Computed values

SevenNet-0 (machine-learned potential) predicts that orthorhombic ordered In0.2Ga0.6Al0.2N in Imm2 has a lowest optical phonon at the zone centre (negative if imaginary) of 98.42 cm⁻¹.
PBE+U predicts that rhombohedral ZnBeS2 in R3m has a calculated smallest direct gap of 3.193 eV.